Calculated properties

When Ga2TaO3 [Pm] is calculated with DFT (r2SCAN), the crystallographic density D_x is 6.89 g/cm³, the decomposition energy ΔE_d (compound minus competing phases) is 92 meV atom⁻¹, the crystal binding energy relative to isolated atoms is 5.70 eV atom⁻¹ and the DOS at E_F is 0.12 per eV per atom. When NbIn₂O₃ [P-3] is calculated with DFT (r2SCAN), the crystallographic density D_x is 5.87 g/cm³, the decomposition energy ΔE_d (compound minus competing phases) is 104 meV atom⁻¹, the crystal binding energy relative to isolated atoms is 5.15 eV atom⁻¹ and the DOS at E_F is 0.27 per eV per atom. When Ti₂ZrC [I4/mmm] is calculated with DFT (r2SCAN), the crystallographic density D_x is 5.21 g/cm³, the decomposition energy ΔE_d (compound minus competing phases) is 119 meV atom⁻¹, the crystal binding energy relative to isolated atoms is 6.11 eV atom⁻¹ and the DOS at E_F is 1.24 per eV per atom. We ran DFT (r2SCAN) on Mo₆NbS₈ [R-3] and found that its crystallographic density D_x is 5.92 g/cm³, its decomposition energy ΔE_d (compound minus competing phases) is 85 meV atom⁻¹, its crystal binding energy relative to isolated atoms is 5.03 eV atom⁻¹ and its DOS at E_F is 0.29 per eV per atom. When Ca2YP [P3m1] is calculated with DFT (r2SCAN), the crystallographic density D_x is 2.45 g/cm³, the decomposition energy ΔE_d (compound minus competing phases) is 63 meV atom⁻¹, the crystal binding energy relative to isolated atoms is 3.79 eV atom⁻¹ and the DOS at E_F is 0.42 per eV per atom. When Fe9Sn [C2/m] is calculated with DFT (r2SCAN), the crystallographic density D_x is 8.22 g/cm³, the decomposition energy ΔE_d (compound minus competing phases) is 25 meV atom⁻¹, the crystal binding energy relative to isolated atoms is 4.50 eV atom⁻¹ and the DOS at E_F is 0.56 per eV per atom. We ran r2SCAN+rVV10 on MoMg₂Se₃ [P-1] and found that its crystallographic density D_x is 5.19 g/cm³, its decomposition energy ΔE_d (compound minus competing phases) is 38 meV atom⁻¹ and its crystal binding energy relative to isolated atoms is 4.09 eV atom⁻¹. We ran r2SCAN+U+rVV10 on CoBi₂O₅ [P1] and found that its crystallographic density D_x is 8.98 g/cm³ and its decomposition energy ΔE_d (compound minus competing phases) is 17 meV atom⁻¹. We ran r2SCAN+U on VFeLi₂O₄ [I-4m2] and found that its crystallographic density D_x is 4.34 g/cm³ and its decomposition energy ΔE_d (compound minus competing phases) is 33 meV atom⁻¹. When NpBN [Cmcm] is calculated with DFT (r2SCAN), the crystallographic density D_x is 11.82 g/cm³, the decomposition energy ΔE_d (compound minus competing phases) is -27 meV atom⁻¹, the crystal binding energy relative to isolated atoms is 6.35 eV atom⁻¹ and the DOS at E_F is 0.20 per eV per atom. When PtBi₂O₆ [P6₃/mcm] is calculated with r2SCAN+rVV10, the crystallographic density D_x is 7.83 g/cm³, the decomposition energy ΔE_d (compound minus competing phases) is 318 meV atom⁻¹, the crystal binding energy relative to isolated atoms is 3.89 eV atom⁻¹ and the DOS at E_F is 0.43 per eV per atom. We ran optB86b-vdW on Be2PdI6 [C2/m] and found that its crystallographic density D_x is 4.81 g/cm³ and its decomposition energy ΔE_d (compound minus competing phases) is 27 meV atom⁻¹. We ran DFT (r2SCAN) on PbZnO3 [R-3] and found that its crystallographic density D_x is 8.68 g/cm³, its decomposition energy ΔE_d (compound minus competing phases) is 39 meV atom⁻¹ and its crystal binding energy relative to isolated atoms is 3.76 eV atom⁻¹. We ran r2SCAN+rVV10 on Zr₂CO₂ [C2/m] and found that its crystallographic density D_x is 5.95 g/cm³, its decomposition energy ΔE_d (compound minus competing phases) is 206 meV atom⁻¹ and its crystal binding energy relative to isolated atoms is 7.56 eV atom⁻¹. When Cr₃Nb₂C₄ [R-3m] is calculated with DFT (r2SCAN), the crystallographic density D_x is 6.72 g/cm³, the decomposition energy ΔE_d (compound minus competing phases) is 45 meV atom⁻¹, the crystal binding energy relative to isolated atoms is 6.22 eV atom⁻¹ and the DOS at E_F is 0.17 per eV per atom. We ran r2SCAN+rVV10 on MoAl₂GaTe₆ [P1] and found that its crystallographic density D_x is 5.54 g/cm³, its decomposition energy ΔE_d (compound minus competing phases) is 42 meV atom⁻¹, its crystal binding energy relative to isolated atoms is 3.55 eV atom⁻¹ and its DOS at E_F is 0.06 per eV per atom.